Calculated properties

YCu2Al3 in P6/mmm, +1.5% shear strain between [0001] and [11-20]
functional: MACE-MPA-0 (machine-learned potential)
E_strained − E_unstrained: 0.887 meV per atom
tangential stress: 1.129 GPa